Computed values

| crystal | system | functional | remark | result |
|---|---|---|---|---|
| Si0.5Ge0.5(100)-(2×1), with one Cl on each dimer atom | etch step (*Si)2GeCl2 + Cl(g) → (*Si)GeCl3 + *Si• (Cl• breaking the Ge-Si back bond, from the Ge side; once the site has reacted with 1 Cl2), at a site where one Ge atom starts bonded to Cl at 2.14, Cl at 2.24, Si at 2.37, Si at 2.46 Å, 1.22 nm² cell | r2SCAN+rVV10 | includes the strain of a crowded layer; its electronic state is in doubt; one random arrangement of the alloy; the etchant has already bound at the start; the saddle may be that of another motion | Ge-Cl distance at the transition state (a bond that the reaction forms) 2.81 Å; Ge-Si distance at the transition state (a bond that the reaction breaks) 2.56 Å; lower bound on the transition state's imaginary frequency 67 cm-1 |
| Ge(100)-2×1:H, with a single H on every dimer atom | reaction Ge-H* + SnCl4 → Ge-Cl* + SnHCl3, 1.28 nm² cell | r2SCAN+rVV10 | - | Ge-Cl distance at the transition state (a bond that the reaction forms) 2.74 Å; Sn-H distance at the transition state (a bond that the reaction forms) 1.82 Å; Ge-H distance at the transition state (a bond that the reaction breaks) 1.87 Å; Sn-Cl distance at the transition state (a bond that the reaction breaks) 2.59 Å; lower bound on the transition state's imaginary frequency 106 cm-1; zero-point correction to the transition-state energy (relative to the separated reactants) -0.02 eV |